First-principles data

* CrB-type CaSi (Cmcm), -1% uniaxial strain along [010]: GGA-PBE longest Ca–X distance (X = first-shell neighbor) 3.909 Å, mean strain normal to the load axis 0.223 %
* anhydrite (CaSO4) (Cmcm), -0.5% isotropic strain within the (100) plane: GGA-PBEsol longest Ca–X distance (X = first-shell neighbor) 2.521 Å, strain component in the direction normal to (100) 0.190 %
* Ca3ZnF8 (Cmmm): GGA-PBEsol longest Ca–X distance (X = first-shell neighbor) 2.281 Å